## Σ15 (5-12)[11-2] symmetric tilt grain boundary in CsCl-type IrAl
r²SCAN results
largest interstitial void radius, measured to the nearest nucleus: 2.26 Å